Calculated properties

Q: What does DD-PBE0 on HSE06 geometries give for a Be_In center in c-In2O3 (charge +1, spin 1, on the In site with 6 O at a mean 2.19 Å, about C1 symmetry, nucleus: In with 6 O at 2.14 to 2.32 Å, 2.24 Å from the atom with the most spin) (remark: a lower, rearranged state exists; the isotropic part lacks core polarization)?
A: The indium-115 isotropic HFC constant is -37.2 MHz and the ¹¹⁵In dipolar hyperfine coupling T (A∥ = A_iso + 2T) is -1.00 MHz.